DFT results

1. non-crystalline In–Ga–Zn oxide with [In]:[Ga]:[Zn] = 2:1:3, Ga atom (with a share of the trapped electrons; neighbours O at 1.87, 1.88 and 1.91 Å; nearest metal In at 2.58 Å; 2.49 Å from the defect) at interstitial H (charge -1; as a hydroxyl; nearest metals Zn at 2.4 Å, Ga at 2.5 Å, Ga at 2.5 Å, Ga at 2.6 Å and Zn at 3.3 Å): r²SCAN (remark: not checked against measurements; a learned potential made the glass; metals trap two of the electrons, and in HSE06 such forms are almost never as stable as charge +1; includes a lasting rearrangement of the glass; without the cell's charged background, about 0.2 eV higher per unit of positive charge; with the core hole its sign may differ) initial-state ΔBE(Ga 1s) vs. the Ga mean in the defect-free film 0.11 eV, ΔEB(Ga 1s, initial state) with respect to the same site in the defect-free cell 0.26 eV
2. amorphous In-Ga-Zn oxide (In:Ga:Zn = 1:1:2), Ga atom (bonded to 4 O; 3.58 Å from the defect) at interstitial H (charge -1; as H on metal; nearest metals Zn at 1.7 Å, Ga at 1.7 Å, Zn at 2.6 Å, Ga at 3.2 Å and In at 3.3 Å): r²SCAN (remark: not checked against measurements; a learned potential made the glass; usually not the lowest form at this charge; includes a lasting rearrangement of the glass; without the cell's charged background, about 0.2 eV higher per unit of positive charge; with the core hole its sign may differ) initial-state ΔBE(Ga 1s) vs. the Ga mean in the defect-free film 0.23 eV, ΔEB(Ga 1s, initial state) with respect to the same site in the defect-free cell -0.01 eV
3. amorphous In-Ga-Zn oxide (In:Ga:Zn = 10:1:1), Ga atom (bonded to 5 O; 3.50 Å from the defect) at interstitial H (charge -1; as H on metal; nearest metals In at 1.8 Å, Zn at 2.7 Å, In at 2.9 Å, In at 3.3 Å and Ga at 3.3 Å): r²SCAN (remark: not checked against measurements; a learned potential made the glass; the structure isn't a minimum in HSE06; usually not the lowest form at this charge; without the cell's charged background, about 0.2 eV higher per unit of positive charge; with the core hole its sign may differ) initial-state ΔBE(Ga 1s) vs. the Ga mean in the defect-free film -0.03 eV, ΔEB(Ga 1s, initial state) with respect to the same site in the defect-free cell -0.06 eV
4. non-crystalline In–Ga–Zn oxide with [In]:[Ga]:[Zn] = 2:3:1, Ga atom (bonded to 4 O; 3.09 Å from the defect) at interstitial H (charge -1; as H on metal; nearest metals Zn at 1.6 Å, Zn at 1.8 Å, In at 2.6 Å, Ga at 3.1 Å and Ga at 3.4 Å): r²SCAN (remark: not checked against measurements; a learned potential made the glass; usually not the lowest form at this charge; includes a lasting rearrangement of the glass; without the cell's charged background, about 0.2 eV higher per unit of positive charge; with the core hole its sign may differ) initial-state ΔBE(Ga 1s) vs. the Ga mean in the defect-free film -0.01 eV, ΔEB(Ga 1s, initial state) with respect to the same site in the defect-free cell -0.38 eV
5. amorphous Ga-Zn mixed oxide with a molar Ga-to-Zn ratio of 5:1, Ga atom (bonded to 4 O; 3.74 Å from the defect) at interstitial H (charge -1; as a hydroxyl; nearest metals Zn at 2.5 Å, Ga at 2.5 Å, Ga at 2.6 Å, Ga at 2.6 Å and Ga at 2.8 Å): r²SCAN (remark: not checked against measurements; a learned potential made the glass; metals trap two of the electrons; without the cell's charged background, about 0.2 eV higher per unit of positive charge; with the core hole its sign may differ) initial-state ΔBE(Ga 1s) vs. the Ga mean in the defect-free film -0.01 eV, ΔEB(Ga 1s, initial state) with respect to the same site in the defect-free cell 0.00 eV
6. non-crystalline In–Ga–Zn oxide with [In]:[Ga]:[Zn] = 1:4:1, Ga atom (bonded to 5 O; to 4 O without the defect; 2.28 Å from the defect) at interstitial H (charge +1; as a hydroxyl; nearest metals Ga at 2.3 Å, In at 2.5 Å, In at 2.5 Å, Ga at 2.6 Å and Ga at 2.8 Å): r²SCAN (remark: not checked against measurements; a learned potential made the glass; without the cell's charged background, about 0.2 eV higher per unit of positive charge; with the core hole its sign may differ) initial-state ΔBE(Ga 1s) vs. the Ga mean in the defect-free film 0.23 eV, ΔEB(Ga 1s, initial state) with respect to the same site in the defect-free cell 0.38 eV
7. amorphous Ga-Zn mixed oxide with a molar Ga-to-Zn ratio of 1:5, Ga atom (bonded to 4 O; 3.30 Å from the defect) at interstitial H (charge -1; as H on metal; nearest metals Zn at 1.6 Å, Zn at 1.7 Å, Zn at 2.8 Å, Zn at 3.1 Å and Zn at 3.2 Å): r²SCAN (remark: not checked against measurements; a learned potential made the glass; usually not the lowest form at this charge; includes a lasting rearrangement of the glass; without the cell's charged background, about 0.2 eV higher per unit of positive charge; with the core hole its sign may differ) initial-state ΔBE(Ga 1s) vs. the Ga mean in the defect-free film 0.21 eV, ΔEB(Ga 1s, initial state) with respect to the same site in the defect-free cell 0.02 eV
8. amorphous In-Ga mixed oxide with a molar In-to-Ga ratio of 1:5, Ga atom (bonded to 6 O; 3.85 Å from the defect) at an O vacancy holding one H (charge +1; as H on metal; the missing O was bonded to 1 In and 2 Ga; nearest metals Ga at 1.7 Å, In at 2.2 Å, Ga at 2.8 Å, Ga at 3.0 Å and Ga at 3.3 Å): r²SCAN (remark: not checked against measurements; a learned potential made the glass; includes a lasting rearrangement of the glass; without the cell's charged background, about 0.2 eV higher per unit of positive charge; with the core hole its sign may differ) initial-state ΔBE(Ga 1s) vs. the Ga mean in the defect-free film -0.21 eV, ΔEB(Ga 1s, initial state) with respect to the same site in the defect-free cell 0.05 eV
9. amorphous InGaZnO4 (cooled at 270 K/ps), Ga atom (bonded to 4 O; 3.14 Å from the defect) at an O vacancy (charge +2; the missing O was bonded to 1 In and 2 Ga; nearest metals Ga at 2.0 Å, In at 2.1 Å, In at 2.8 Å, Ga at 3.0 Å and Ga at 3.1 Å): r²SCAN (remark: not checked against measurements; a learned potential made the glass; without the cell's charged background, about 0.2 eV higher per unit of positive charge; with the core hole its sign may differ) initial-state ΔBE(Ga 1s) vs. the Ga mean in the defect-free film 0.41 eV, ΔEB(Ga 1s, initial state) with respect to the same site in the defect-free cell 0.11 eV
10. non-crystalline In–Ga–Zn oxide with [In]:[Ga]:[Zn] = 1:2:1, Ga atom (bonded to 5 O; 3.99 Å from the defect) at an O vacancy holding one H (charge +1; as H on metal; the missing O was bonded to 2 In and 1 Ga; nearest metals Ga at 1.9 Å, In at 2.3 Å, In at 2.3 Å, Zn at 3.0 Å and In at 3.7 Å): r²SCAN (remark: not checked against measurements; a learned potential made the glass; without the cell's charged background, about 0.2 eV higher per unit of positive charge; with the core hole its sign may differ) initial-state ΔBE(Ga 1s) vs. the Ga mean in the defect-free film 0.19 eV, ΔEB(Ga 1s, initial state) with respect to the same site in the defect-free cell 0.13 eV
11. amorphous In-Ga mixed oxide with a molar In-to-Ga ratio of 1:1, Ga atom (bonded to 4 O; 3.78 Å from the defect) at interstitial H (charge -1; as H on metal; nearest metals Ga at 1.5 Å, In at 2.3 Å, Ga at 3.2 Å, In at 3.3 Å and Ga at 3.3 Å): r²SCAN (remark: not checked against measurements; a learned potential made the glass; usually not the lowest form at this charge; without the cell's charged background, about 0.2 eV higher per unit of positive charge; with the core hole its sign may differ) initial-state ΔBE(Ga 1s) vs. the Ga mean in the defect-free film 0.16 eV, ΔEB(Ga 1s, initial state) with respect to the same site in the defect-free cell -0.01 eV
12. non-crystalline In–Ga–Zn oxide with [In]:[Ga]:[Zn] = 3:1:1, Ga atom (with a share of the trapped electrons; neighbours O at 1.88, 1.89 and 2.01 Å; nearest metal In at 2.80 Å; 1.45 Å from the defect) at an O vacancy (charge 0; the missing O was bonded to 2 In, 1 Ga and 1 Zn; nearest metals Ga at 1.4 Å, In at 2.0 Å, In at 2.2 Å, Zn at 2.6 Å and Ga at 3.2 Å): r²SCAN (remark: not checked against measurements; a learned potential made the glass; it may ionize in a larger cell; with the core hole its sign may differ) initial-state ΔBE(Ga 1s) vs. the Ga mean in the defect-free film 0.15 eV, ΔEB(Ga 1s, initial state) with respect to the same site in the defect-free cell -0.03 eV
13. amorphous In-Ga-Zn oxide (In:Ga:Zn = 4:1:1), Ga atom (bonded to 4 O; 3.92 Å from the defect) at interstitial H (charge -1; as H on metal; nearest metals Zn at 1.8 Å, In at 1.8 Å, Zn at 3.2 Å, Ga at 3.4 Å and Ga at 3.7 Å): r²SCAN (remark: not checked against measurements; a learned potential made the glass; usually not the lowest form at this charge; includes a lasting rearrangement of the glass; without the cell's charged background, about 0.2 eV higher per unit of positive charge; with the core hole its sign may differ) initial-state ΔBE(Ga 1s) vs. the Ga mean in the defect-free film -0.03 eV, ΔEB(Ga 1s, initial state) with respect to the same site in the defect-free cell 0.06 eV
14. amorphous In-Ga mixed oxide with a molar In-to-Ga ratio of 2:1, Ga atom (neighbours O at 1.86, 1.90, 1.94, 2.07 and 2.08 Å; nearest metal Ga at 3.15 Å), defect-free, quenched sample 4: r²SCAN (remark: not checked against measurements; a learned potential made the glass) initial-state ΔBE(Ga 1s) vs. the Ga mean in the defect-free film 0.42 eV
15. amorphous Ga-Zn oxide (Ga:Zn = 2:1), Ga atom (bonded to 5 O; 2.60 Å from the defect) at interstitial H (charge +1; as a hydroxyl; nearest metals Ga at 2.3 Å, Ga at 2.4 Å, Ga at 2.6 Å, Zn at 2.6 Å and Zn at 3.0 Å): r²SCAN (remark: not checked against measurements; a learned potential made the glass; without the cell's charged background, about 0.2 eV higher per unit of positive charge; with the core hole its sign may differ) initial-state ΔBE(Ga 1s) vs. the Ga mean in the defect-free film 0.26 eV, ΔEB(Ga 1s, initial state) with respect to the same site in the defect-free cell 0.30 eV
16. amorphous Ga-Zn mixed oxide with a molar Ga-to-Zn ratio of 1:2, Ga atom (bonded to 4 O; 3.29 Å from the defect) at interstitial H (charge +1; as a hydroxyl; nearest metals Zn at 2.3 Å, Zn at 2.4 Å, Ga at 2.6 Å, Zn at 2.7 Å and Zn at 3.1 Å): r²SCAN (remark: not checked against measurements; a learned potential made the glass; includes a lasting rearrangement of the glass; without the cell's charged background, about 0.2 eV higher per unit of positive charge; with the core hole its sign may differ) initial-state ΔBE(Ga 1s) vs. the Ga mean in the defect-free film 0.37 eV, ΔEB(Ga 1s, initial state) with respect to the same site in the defect-free cell 0.09 eV
17. Ga2O3 in the amorphous state, Ga atom (bonded to 4 O; 3.80 Å from the defect) at interstitial H (charge -1; as a hydroxyl; nearest metals Ga at 2.5 Å, Ga at 2.5 Å, Ga at 2.7 Å, Ga at 3.2 Å and Ga at 3.2 Å): r²SCAN (remark: not checked against measurements; a learned potential made the glass; metals trap two of the electrons; without the cell's charged background, about 0.2 eV higher per unit of positive charge; with the core hole its sign may differ) initial-state ΔBE(Ga 1s) vs. the Ga mean in the defect-free film 0.29 eV, ΔEB(Ga 1s, initial state) with respect to the same site in the defect-free cell -0.16 eV
18. non-crystalline In–Ga–Zn oxide with [In]:[Ga]:[Zn] = 1:3:6, Ga atom (bonded to 4 O; 3.20 Å from the defect) at an O vacancy holding two H (charge +2; as one H on metal and a hydroxyl; the missing O was bonded to 4 Zn; nearest metals Zn at 1.8 Å, Zn at 2.1 Å, Zn at 2.7 Å, Zn at 2.9 Å and Ga at 3.5 Å): r²SCAN (remark: not checked against measurements; a learned potential made the glass; without the cell's charged background, about 0.2 eV higher per unit of positive charge; with the core hole its sign may differ) initial-state ΔBE(Ga 1s) vs. the Ga mean in the defect-free film -0.05 eV, ΔEB(Ga 1s, initial state) with respect to the same site in the defect-free cell 0.06 eV
19. amorphous Ga-Zn mixed oxide with a molar Ga-to-Zn ratio of 1:1, Ga atom (bonded to 4 O; 2.66 Å from the defect) at interstitial H (charge +1; as a hydroxyl; nearest metals Ga at 2.3 Å, Zn at 2.4 Å, Zn at 2.5 Å, Ga at 2.7 Å and Ga at 2.8 Å): r²SCAN (remark: not checked against measurements; a learned potential made the glass; without the cell's charged background, about 0.2 eV higher per unit of positive charge; with the core hole its sign may differ) initial-state ΔBE(Ga 1s) vs. the Ga mean in the defect-free film 0.68 eV, ΔEB(Ga 1s, initial state) with respect to the same site in the defect-free cell 0.26 eV
20. amorphous In-Ga-Zn oxide (In:Ga:Zn = 1:3:2), Ga atom (bonded to 4 O; 2.31 Å from the defect) at interstitial H (charge -1; as a hydroxyl; nearest metals Ga at 2.3 Å, Zn at 2.5 Å, Zn at 3.0 Å, In at 3.2 Å and Zn at 3.4 Å): r²SCAN (remark: not checked against measurements; a learned potential made the glass; metals trap two of the electrons, and in HSE06 such forms are almost never as stable as charge +1; without the cell's charged background, about 0.2 eV higher per unit of positive charge; with the core hole its sign may differ) initial-state ΔBE(Ga 1s) vs. the Ga mean in the defect-free film 0.47 eV, ΔEB(Ga 1s, initial state) with respect to the same site in the defect-free cell 0.33 eV
21. non-crystalline In–Ga–Zn oxide with [In]:[Ga]:[Zn] = 1:1:4, Ga atom (bonded to 5 O; 3.82 Å from the defect) at an O vacancy with one H 3.4 Å away (charge -1; as H on metal; the missing O was bonded to 1 Ga and 2 Zn; the metals nearest to the vacant site are Zn at 1.6 Å, Zn at 1.7 Å, Zn at 2.1 Å, Zn at 2.2 Å and Zn at 3.3 Å): r²SCAN (remark: not checked against measurements; a learned potential made the glass; it may ionize in a larger cell; metals trap two of the electrons, and in HSE06 such forms are almost never as stable as charge +1; includes a lasting rearrangement of the glass; without the cell's charged background, about 0.2 eV higher per unit of positive charge; with the core hole its sign may differ) initial-state ΔBE(Ga 1s) vs. the Ga mean in the defect-free film -0.14 eV, ΔEB(Ga 1s, initial state) with respect to the same site in the defect-free cell 0.19 eV
22. amorphous In-Ga oxide (In:Ga = 1:2), Ga atom (bonded to 4 O; 2.82 Å from the defect) at interstitial H (charge -1; as H on metal; nearest metals Ga at 1.6 Å, In at 2.5 Å, Ga at 2.7 Å, Ga at 2.8 Å and In at 3.5 Å): r²SCAN (remark: not checked against measurements; a learned potential made the glass; usually not the lowest form at this charge; includes a lasting rearrangement of the glass; without the cell's charged background, about 0.2 eV higher per unit of positive charge; with the core hole its sign may differ) initial-state ΔBE(Ga 1s) vs. the Ga mean in the defect-free film -0.16 eV, ΔEB(Ga 1s, initial state) with respect to the same site in the defect-free cell -0.02 eV
23. amorphous In-Ga mixed oxide with a molar In-to-Ga ratio of 3:1, Ga atom (bonded to 4 O; 3.50 Å from the defect) at interstitial H (charge -1; as a hydroxyl; nearest metals Ga at 2.3 Å, In at 2.6 Å, In at 2.8 Å, Ga at 3.0 Å and In at 3.3 Å): r²SCAN (remark: not checked against measurements; a learned potential made the glass; the structure isn't a minimum in HSE06; it may ionize in a larger cell; metals trap two of the electrons, and in HSE06 such forms are almost never as stable as charge +1; includes a lasting rearrangement of the glass; without the cell's charged background, about 0.2 eV higher per unit of positive charge; with the core hole its sign may differ) initial-state ΔBE(Ga 1s) vs. the Ga mean in the defect-free film 0.10 eV, ΔEB(Ga 1s, initial state) with respect to the same site in the defect-free cell -0.17 eV
24. non-crystalline In–Ga–Zn oxide with [In]:[Ga]:[Zn] = 3:2:1, Ga atom (bonded to 4 O; 3.53 Å from the defect) at an O vacancy (charge +2; the missing O was bonded to 1 In, 2 Ga and 1 Zn; nearest metals In at 2.3 Å, Ga at 2.3 Å, Ga at 2.4 Å, Zn at 2.9 Å and Ga at 3.0 Å): r²SCAN (remark: not checked against measurements; a learned potential made the glass; without the cell's charged background, about 0.2 eV higher per unit of positive charge; with the core hole its sign may differ) initial-state ΔBE(Ga 1s) vs. the Ga mean in the defect-free film 0.04 eV, ΔEB(Ga 1s, initial state) with respect to the same site in the defect-free cell 0.12 eV